| Compound | Space group | Case | Theory | Result |
|---|---|---|---|---|
| RuMoW | P4/nmm, tetragonal | - | r2SCAN meta-GGA | density of states within about 0.2 eV of the Fermi level 0.672 states/eV per atom; Drude plasma energy (mean over directions) 4.364 eV; Drude plasma energy (in the basal plane) 4.903 eV; Drude plasma energy (along c) 3.011 eV; resistivity times mean free path, ρλ (mean over directions) 11.36 10⁻¹⁶ Ω m²; resistivity times mean free path, ρλ (in the basal plane) 8.880 10⁻¹⁶ Ω m² |
| ordered TaW0.5Mo0.5 | P4mm, tetragonal | - | GGA-PBEsol | density of states within about 0.2 eV of the Fermi level 0.599 states/eV per atom; mean Fermi velocity 7.177 10⁵ m/s; shear modulus (Hill average) 107.3 GPa; Young's modulus (Hill average) 281.9 GPa; elastic constant C11 423.1 GPa; elastic constant C12 174.0 GPa |
| Zr3MgN | Pm-3m, cubic | - | HSE06 hybrid DFT | density of states within about 0.2 eV of the Fermi level 0.363 states/eV per atom; shear modulus (Hill average) 78.56 GPa; Young's modulus (Hill average) 198.0 GPa; elastic constant C11 238.8 GPa; elastic constant C12 86.94 GPa; elastic constant C44 80.35 GPa |
| Ti2Ge | P6_3/mmc, hexagonal | at the lattice parameters of Ti2Sn | r²SCAN+SOC | density of states within about 0.2 eV of the Fermi level 0.584 states/eV per atom; largest spin moment on one atom 0.321 μB; largest orbital moment on one atom, in size 0.005 μB |